DFT results

Calculations on Ba2Cu7(AsO4)6 [P-1] with r2SCAN yield an average phonon frequency of the Ba atoms of 103 cm^-1, an average phonon frequency of the Cu atoms of 190 cm^-1, an average phonon frequency of the As atoms of 322 cm^-1 and an average phonon frequency of the O atoms of 458 cm^-1.

Calculations on barium bromate [Fdd2, no. 43] with r2SCAN yield an average phonon frequency of the Ba atoms of 94 cm^-1, an average phonon frequency of the Br atoms of 252 cm^-1 and an average phonon frequency of the O atoms of 385 cm^-1.

Calculations on CuMg2(PO4)2 [P-1] with r2SCAN yield an average phonon frequency of the Cu atoms of 209 cm^-1, an average phonon frequency of the Mg atoms of 321 cm^-1, an average phonon frequency of the P atoms of 645 cm^-1 and an average phonon frequency of the O atoms of 531 cm^-1.

With r2SCAN+rVV10, we obtain for SnBeAg2Te4 [I-42m, no. 121] an average phonon frequency of the Ag atoms of 83 cm^-1, an average phonon frequency of the Be atoms of 386 cm^-1, an average phonon frequency of the Sn atoms of 124 cm^-1 and an average phonon frequency of the Te atoms of 108 cm^-1.

Calculations on YbNiSi2 [Cmcm] with r2SCAN yield an average phonon frequency of the Yb atoms of 99 cm^-1, an average phonon frequency of the Ni atoms of 209 cm^-1 and an average phonon frequency of the Si atoms of 289 cm^-1.

Calculations on Al2IrO6 [P42/mnm] with r2SCAN yield an average phonon frequency of 458 cm^-1, a Debye temperature Θ_D based on the mean phonon frequency ⟨ω⟩ of 879 K, a largest gap in the vibrational density of states (VDOS) of 55 cm^-1, a ZPE of 85.2 meV atom⁻¹ and a constant-volume specific heat capacity at 298 K of 0.439 J/g·K.

With r2SCAN+rVV10, we obtain for germanium phosphide [R3m, no. 160] an average phonon frequency of the Ge atoms of 192 cm^-1 and an average phonon frequency of the P atoms of 292 cm^-1.

With r2SCAN, we obtain for anti-Ruddlesden-Popper Na4OI2 an average phonon frequency of the Na atoms of 164 cm^-1, an average phonon frequency of the O atoms of 312 cm^-1 and an average phonon frequency of the I atoms of 63 cm^-1.

With r2SCAN, we obtain for FeRuTe4 [P2/m] an average phonon frequency of the Fe atoms of 234 cm^-1, an average phonon frequency of the Ru atoms of 195 cm^-1 and an average phonon frequency of the Te atoms of 147 cm^-1.

Calculations on KCu2S2O10H2 [C2/m, no. 12] with r2SCAN yield an average phonon frequency of the K atoms of 134 cm^-1, an average phonon frequency of the Cu atoms of 227 cm^-1, an average phonon frequency of the H atoms of 1683 cm^-1, an average phonon frequency of the S atoms of 659 cm^-1 and an average phonon frequency of the O atoms of 497 cm^-1.

With r2SCAN, we obtain for GdRh3C [Pm-3m] an average phonon frequency of 193 cm^-1, a Debye temperature Θ_D based on the mean phonon frequency ⟨ω⟩ of 370 K, a largest gap in the vibrational density of states (VDOS) of 0 cm^-1, a ZPE of 35.8 meV atom⁻¹ and a constant-volume specific heat capacity at 298 K of 0.237 J/g·K.

Calculations on Mn4P6N12S [I-43m, no. 217] with r2SCAN yield an average phonon frequency of the Mn atoms of 189 cm^-1, an average phonon frequency of the P atoms of 583 cm^-1, an average phonon frequency of the N atoms of 660 cm^-1 and an average phonon frequency of the S atoms of 250 cm^-1.

Calculations on Cs2Ba2C3O9 [I213, no. 199] with r2SCAN yield an average phonon frequency of the Cs atoms of 63 cm^-1, an average phonon frequency of the Ba atoms of 100 cm^-1, an average phonon frequency of the C atoms of 992 cm^-1 and an average phonon frequency of the O atoms of 456 cm^-1.

Calculations on ScCuS2 [Pnma, no. 62] with r2SCAN yield an average phonon frequency of the Cu atoms of 112 cm^-1, an average phonon frequency of the Sc atoms of 200 cm^-1 and an average phonon frequency of the S atoms of 253 cm^-1.

With r2SCAN+U, we obtain for BiCrNbO6 [Cmm2] an average phonon frequency of the Bi atoms of 128 cm^-1, an average phonon frequency of the Cr atoms of 295 cm^-1, an average phonon frequency of the Nb atoms of 232 cm^-1 and an average phonon frequency of the O atoms of 418 cm^-1.

With r2SCAN+U, we obtain for Mn4Sr7O15 [P21/c, no. 14] an average phonon frequency of the Sr atoms of 138 cm^-1, an average phonon frequency of the Mn atoms of 347 cm^-1 and an average phonon frequency of the O atoms of 406 cm^-1.